formula	symmetry	method	result
MnScAlS4	Imma	r²SCAN + SOC	magnetic anisotropy energy density 0.014 MJ/m³; MAE 0.012 meV per magnetic atom
Cr1 Se3 Ti1	#11	r²SCAN + SOC	magnetic anisotropy energy density 0.18 MJ/m³; MAE 0.057 meV per magnetic atom; magnetic anisotropy field HK 0.99 T; magnetic hardness parameter κ 1.05; upper limit of the energy product 40 kJ/m³
Fe1 Ge1 V2	#40	r²SCAN + SOC	magnetic anisotropy energy density 0.069 MJ/m³; MAE 0.022 meV per magnetic atom
TaFeIr2	P4/mmm	r²SCAN + SOC	magnetic anisotropy energy density 5.83 MJ/m³; MAE 2.1 meV per magnetic atom
ZrFe5Si3	P4/mmm	r²SCAN + SOC	magnetic anisotropy energy density -0.84 MJ/m³; MAE -0.12 meV per magnetic atom
C₈H₁₈MnN₁₆O₆	#2	r²SCAN + SOC	magnetic anisotropy energy density 0.0018 MJ/m³; MAE 0.0050 meV per magnetic atom
Cu1 Mn1 Rh1 Zn1	#119	r²SCAN + SOC	magnetic anisotropy energy density -0.12 MJ/m³; MAE -0.039 meV per magnetic atom
Fe1 Ni3 Te4	#215	r²SCAN + SOC	magnetic anisotropy energy density 0.17 MJ/m³; MAE 0.19 meV per magnetic atom
Y2CoGe2	C2/m	r²SCAN + SOC	magnetic anisotropy energy density 0.20 MJ/m³; MAE 0.13 meV per magnetic atom
Ga1 Ge3 Ni12	#123	r²SCAN + SOC	magnetic anisotropy energy density 0.042 MJ/m³; MAE 0.0094 meV per magnetic atom
Mn1 Ni15 V4	#123	r²SCAN + SOC	magnetic anisotropy energy density -0.065 MJ/m³; MAE -0.030 meV per magnetic atom
Nb2Fe3Sn	P63/mmc	r²SCAN + SOC	magnetic anisotropy energy density 1.22 MJ/m³; MAE 0.23 meV per magnetic atom